First-principles data

## PbBi2Te2Se2 (P2/m)
rev-vdW-DF2 results
mixing energy relative to PbBi2Te4 and PbBi2Se4 in the R-3m structure: 21.90 meV per atom

## PbBi2TeSe3 (P2/m)
Hartree-Fock results
remark: doubtful: it includes the strain energy of another functional's geometry
mixing energy relative to PbBi2Te4 and PbBi2Se4 in the R-3m structure: -14.37 meV per atom